Formula & Space group & Functional & Formation enthalpy [eV/atom] \\
\hline
monoclinic Sc₁₅Ru₈IrPt₇Si & Cm, No. 8 & DFT (PBEsol) & -0.91 \\